DFT results

According to r2SCAN, Na5Li3Br8 (R-3m) has a V/N of 24.2 A^3/atom.
According to r2SCAN+U, CrBaRbF6 (No. 74) has a principal component of the electric field gradient at the rubidium site of -5.52 ×10²¹ V/m², a quadrupole asymmetry parameter for rubidium of 0.64, a Rb quadrupolar coupling magnitude of 17.8 MHz, a maximum rubidium nuclear quadrupole resonance (NQR) frequency of 9.50 MHz, a principal component of the electric field gradient at the barium site of 10.6 ×10²¹ V/m² and a quadrupole asymmetry parameter for barium of 0.34.
At the r2SCAN+rVV10 level, the 119Sn Mössbauer parameters of SnCa3Br8 (No. 166) shows a δ(Sn) relative to CaSnO3 or SnO2 of 4.26 mm/s, a QS(Sn) of -0.20 mm/s, a principal component of the electric field gradient at the tin site of 2.44 ×10²¹ V/m² and a quadrupole asymmetry parameter for tin of 0.00.
At the r2SCAN level, HfZr2Rh2CuAl3 (Amm2) shows a shear modulus G of 71.2 GPa, an elastic modulus of 185 GPa, a Poisson's ratio of 0.30, a ρ of 7.80 g/cm³, a bulk modulus (K) of 154 GPa and an elastic anisotropy index Aᵁ of 0.85.
At the r2SCAN level, Ru2ZrY (No. 123) shows a V/N of 18.3 A^3/atom.
According to r2SCAN shifted to the HSE06 gap, HfCuRbSe2S (No. 63) has a calculated onset energy in excess of the band gap Eg of 0.05 eV, a direct absorption edge (α = 10 μm⁻¹) of 2.55 eV, an α_direct at λ = 589 nm of 4.0 per μm and an ideal solar conversion efficiency of a 0.5 micron thick PV cell without phonon-assisted absorption of 31.2 %.
According to r2SCAN, Ga2MgGe2 (No. 164) has a shear modulus G of 15.1 GPa, an elastic modulus of 41.8 GPa, a Poisson's ratio of 0.38, a ρ of 5.12 g/cm³, a bulk modulus (K) of 57.7 GPa and an elastic anisotropy index Aᵁ of 2.0.
According to r2SCAN, Mn2AlC (R3m) has a lightness (L*) of 77, an a* value of 0.00, a colour coordinate b* of 4 and a C* (CIELAB color) of 4.
According to r2SCAN, Ga2Ba5Sb (No. 140) has a shear modulus G of 13.8 GPa, an elastic modulus of 34.6 GPa, a Poisson's ratio of 0.25, a ρ of 4.84 g/cm³, a bulk modulus (K) of 23.1 GPa and an elastic anisotropy index Aᵁ of 0.51.
At the r2SCAN level, RhZr2Hf (No. 123) shows an E_form of -0.42 eV atom⁻¹.
According to r2SCAN, ordered Hf0.5Zr0.5Pt (No. 38) has a Hf 5d electron count per atom (filled states) of 2.9, a normalized first moment of the occupied Hf 5d projected density of states about EF of -2.94 eV, a Zr 4d electron count per atom (filled states) of 3.0, a normalized first moment of the occupied Zr 4d projected density of states about EF of -2.85 eV, a Pt 5d electron count per atom (filled states) of 8.8 and a normalized first moment of the occupied Pt 5d projected density of states about EF of -4.16 eV.
At the r2SCAN+rVV10 level, Bi4Rh2Ca3 (No. 12) shows a N(EF) of 0.43 per eV per atom.